ScSnS2Cl (Pnma) | DFT (PBE) | mass density 3.42 g cm⁻³ | signed distance to the hull of all other phases (positive above) 7 meV atom⁻¹ | atomization energy per atom 4.37 eV atom⁻¹
Zr9O (C2/m) | DFT (r2SCAN) | mass density 6.49 g cm⁻³ | signed distance to the hull of all other phases (positive above) 33 meV atom⁻¹ | atomization energy per atom 5.99 eV atom⁻¹ | D(E_F) 0.78 per eV per atom